Computed values

As4Bi4O11S in P-1, No. 2, (010)-oriented surface / r2SCAN+D4 / ionization energy 4.1 eV
AlAs4CuGeSi in Pc, No. 7 / HSE06 hybrid DFT / theoretical band gap 1.0 eV
V2Mo3O14 in Pna21 / r2SCAN+U / magnetic moment 0.0 μB per atom
chalcopyrite AlCuS2, temperature: 300, mass of: Al, mass: 63.5 / Boltzmann equation in the hybrid HSE06, with Al's mass set to 63.5 / share of the lattice thermal conductivity that is tunnelling between modes at 300 K by the Boltzmann equation in HSE06, with one element's mass changed 1.82 % / share of the heat-carrying phonons' scattering that is by four-phonon collisions at 300 K by the Boltzmann equation in HSE06, with one element's mass changed 14.6 % / free path beyond which half of the heat is carried at 300 K by the Boltzmann equation in HSE06, with one element's mass changed 197.2 nm / lattice thermal conductivity along a at 300 K by the Boltzmann equation in HSE06, with one element's mass changed 7.67 W/(m K) / lattice thermal conductivity along b at 300 K by the Boltzmann equation in HSE06, with one element's mass changed 7.67 W/(m K) / lattice thermal conductivity along c at 300 K by the Boltzmann equation in HSE06, with one element's mass changed 8.05 W/(m K)
AsSc in P6_3/mmc, No. 194, (0001)-oriented surface / r2SCAN meta-GGA / surface energy 0.7 J/m²
ordered Sn0.5Ge0.5Se in Pmn2_1, No. 31 / HSE06 hybrid DFT / theoretical least direct gap 1.21 eV / theoretical band gap with spin-orbit coupling 0.80 eV
N2Zr3 in R-3m, No. 166, spin-orbit: if heavy / r2SCAN meta-GGA / phonon-limited resistivity at 300 K along the best direction in r2SCAN, with any correction for spin-orbit coupling 39.41 μΩ cm / ratio of the highest to the lowest resistivity by direction in r2SCAN, with any correction for spin-orbit coupling 1.96 / phonon-limited resistivity at 77 K by Ziman's formula in r2SCAN, with any correction for spin-orbit coupling 6.17 μΩ cm / rise of the phonon-limited resistivity with temperature at 300 K in r2SCAN, with any correction for spin-orbit coupling 0.412 % per K / Drude lifetime of the electrons at 300 K in r2SCAN, with any correction for spin-orbit coupling 10.2 fs / plasma energy in r2SCAN, with any correction for spin-orbit coupling 2.86 eV
La2FeInO6 in C2/m / r2SCAN+U, an upper bound / depth of the polar well 0.0 meV per atom / barrier to reversing the polarisation 0.0 meV per atom
Li2CuTaSe4 in P-42m / r2SCAN meta-GGA / formation energy -1.0 eV per atom
SmCuO3 in Pnma / r2SCAN+U (remark: 4f levels left out) / theoretical Kane energy of the transition across the least direct gap 0.00 eV / theoretical height of the onset of absorption above the band gap 0.28 eV / birefringence at 589 nm 1.019 / refractive index at 589 nm 2.69
OPYZn in R-3m, No. 166 / HSE06 hybrid DFT / theoretical band gap 2.0 eV
GeS6W2 in P-3m1, No. 164 / r2SCAN+rVV10 / density 6.27 g/cm³ / energy above competing phases 73 meV/atom / cohesive energy 5.04 eV/atom
MgCdInAsSe2 in P3m1 / r2SCAN meta-GGA / bulk modulus 52 GPa
Cu2BeSiS4 in I-4 / r2SCAN meta-GGA / density 3.67 g/cm³ / energy above competing phases -14 meV/atom / cohesive energy 4.25 eV/atom
NaP3Sn3 in Pmc2_1, No. 26 / r2SCAN meta-GGA / density 4.15 g/cm³ / energy above competing phases 3 meV/atom / cohesive energy 3.22 eV/atom
ZnAlSiN3 in P21, (101) surface / r2SCAN meta-GGA / ionization energy 5.5 eV